CuSc6S5 (space group C2/m, No. 12)
functional: DFT-r2SCAN
absorption of a small sphere in water (400 to 700 nm): 36 μm²/μm³
absorption of a small sphere in water (700 to 1350 nm): 5.9 μm²/μm³

Bi12RuO20 (space group I23, No. 197)
functional: DFT-r2SCAN
mean electron mass: 1.00 electron masses

YPt2GaSi (space group P4/nmm)
functional: DFT-r2SCAN
plasma frequency: 4.95 eV
rms Fermi velocity: 6.06 ×10⁵ m/s
resistivity times mean free path: 12.5 ×10⁻¹⁶ Ω m²
lowest plasma frequency: 3.36 eV
highest plasma frequency: 5.58 eV
resistivity times mean free path along best axis: 9.67 ×10⁻¹⁶ Ω m²

C10H16Br2N2O2S (space group P-1, No. 2)
functional: r2SCAN+rVV10 shifted to the HSE06 gap
refractive index at long wavelengths: 1.75
electronic permittivity: 3.06
refractive index at 589 nm: 1.78
birefringence at long wavelengths: 0.104
birefringence at 589 nm: 0.115
Abbe number: 33